Simulation summary

We ran AM05 on Cs3I2N6Rb (space group P4, No. 75) and found that its average electronic part of the relative permittivity is 2.917, its orientationally averaged refractive index in the long-wavelength limit is 1.708 and its ne − no is -0.116. We ran r2SCAN+D4 on BiCaClS2 (space group C2/m, No. 12) and found that its average electronic part of the relative permittivity is 5.314 and its orientationally averaged refractive index in the long-wavelength limit is 2.305.